Q: What does HSEsol give for hexagonal ZnSe (zinc monoselenide) (P6₄22)?
A: The ω_max(Γ) of the simulation cell is 240.5 cm^-1.

Task: estimate the MACE-MPA-0 (machine-learned potential) result for monoclinic NbRuV (Cm).
Answer: ω_max(Γ) of the simulation cell 288.7 cm^-1 and enthalpy of mixing ΔH_mix from the I4/mmm end members V₂Ru and Nb₂Ru 27.29 meV/atom

Task: estimate the PET-MAD-S 1.6 (machine-learned potential) result for tetragonal Au₂BiInSbSn (P-4m2).
Answer: ω_max(Γ) of the simulation cell 144.0 cm^-1 and enthalpy of mixing ΔH_mix from the P-4m2 end members Au₂InSn₂Sb and Au₂InBi₂Sb -7.990 meV/atom

Q: What does rVV10 give for Ti2S4Br3Cl (P1)?
A: The ω_max(Γ) of the simulation cell is 551.5 cm^-1.

Task: estimate the r2SCAN result for monoclinic Cu₂Ge₃O₈ (C2/m) (remark: not the ground state).
Answer: ω_max(Γ) of the simulation cell 735.1 cm^-1

Q: What does r2SCAN+D3(BJ)-ATM give for monoclinic BiO₈SbV₂ (P2)?
A: The ω_max(Γ) of the simulation cell is 903.4 cm^-1.

Q: What does PET-OMat-S (machine-learned potential) give for orthorhombic Al₉Mo₂Nb (Fmmm)?
A: The ω_max(Γ) of the simulation cell is 397.4 cm^-1.

Q: What does r2SCAN+D3(BJ) give for trigonal HfS₂Se₂Sn (P-3m1)?
A: The ω_max(Γ) of the simulation cell is 345.0 cm^-1.

Q: What does PBEsol give for HfRuFeSi (Imm2)?
A: The ω_max(Γ) of the simulation cell is 318.3 cm^-1.

Q: What does SevenNet-0 (machine-learned potential) give for K2PbF6 (P-3m1)?
A: The ω_max(Γ) of the simulation cell is 472.7 cm^-1.

Task: estimate the r2SCAN+rVV10 result for monoclinic NiGa₂S₄ (nickel thiogallate) (C2/m) (uniaxial strain ∥ [010]: -4.5%).
Answer: ω_max(Γ) of the simulation cell 457.9 cm^-1, largest atomic spin magnetic moment 1.391 μB, strain energy 16.39 meV/atom and uniaxial stress (+ tensile, − compressive) -6.151 GPa

Q: What does SevenNet-0 (machine-learned potential) give for orthorhombic AsGa₃InSb₃ (Pmm2)?
A: The ω_max(Γ) of the simulation cell is 190.8 cm^-1 and the enthalpy of mixing ΔH_mix from the Pmm2 end members InGa₃As₄ and InGa₃Sb₄ is 11.95 meV/atom.

Task: estimate the r2SCAN result for cubic CaGa₂O₄ (monocalcium gallate) (Fd-3m).
Answer: ω_max(Γ) of the simulation cell 709.2 cm^-1

Task: estimate the SevenNet-0 (machine-learned potential) result for cubic ZrS₂ (zirconium disulphide) (Fd-3m).
Answer: ω_max(Γ) of the simulation cell 320.3 cm^-1

Task: estimate the MACE-MPA-0 (machine-learned potential) result for tetragonal MgS (magnesium monosulfide) (I-4m2) (in the unit cell of MnS) (remark: doubtful).
Answer: ω_max(Γ) of the simulation cell 318.5 cm^-1

Task: estimate the PET-OMat-S (machine-learned potential) result for rhombohedral FeCN₂ (iron cyanamide) (R-3m) (in the unit cell of MnCN₂).
Answer: ω_max(Γ) of the simulation cell 1997 cm^-1